DFT-r2SCAN run on interstitial O at the coincidence interface of Si-terminated CoSi2(111) with bcc Ta(110), one solute atom per 1.22 nm², matched at 5:8 surface cells, rotated by 24.7°, Ta strained by 0.5% and -1.5% (remark: not checked against measurements; an idealized interface, with no sites tried inside the Ta; the conductor would break within itself first) finished: free-surface segregation energy from an interstitial site in bulk CoSi2 (negative if bound) (solute on the Ta fracture surface) = -4.37 eV
DFT-r2SCAN run on interstitial F at the coincidence interface of Si-terminated CoSi2(111) with Si-terminated 3C-SiC(111), one solute atom per 1.10 nm², matched at 9:13 surface cells, rotated by 13.9°, SiC strained by 1.5% and 1.5% (remark: not checked against measurements; an idealized interface, with no sites tried inside the SiC; includes a transfer of charge that parted faces wouldn't have) finished: E_seg,FS (interstitial site in bulk CoSi2, solute on the SiC fracture surface, negative if favourable) = -6.17 eV
DFT-r2SCAN run on B interstitial at the coincidence-site interface between Si-terminated CoSi2(111) and N-terminated WC-type TaN(0001), one solute atom per 0.86 nm², matched at 7:12 surface cells, rotated by 10.9°, TaN strained by -2.2% and -2.2% (remark: not checked against measurements; an idealized interface, with no sites tried inside the TaN; a lower structure may exist; the clean interface may be only metastable; the conductor would break within itself first; the fracture surfaces are metastable) finished: E_seg,FS (interstitial site in bulk CoSi2, solute on the TaN fracture surface, negative if favourable) = -4.49 eV
DFT-r2SCAN run on interstitial B at the coincidence interface of Si-terminated CoSi2(111) with Ru(0001), one solute atom per 0.86 nm², matched at 7:13 surface cells, rotated by 5.2°, Ru strained by 2% and 2% (remark: not checked against measurements; an idealized interface, with no sites tried inside the Ru; the conductor would break within itself first) finished: free surface segregation energy, bulk CoSi2 interstitial site → CoSi2 fracture surface (negative when surface-bound) = -1.98 eV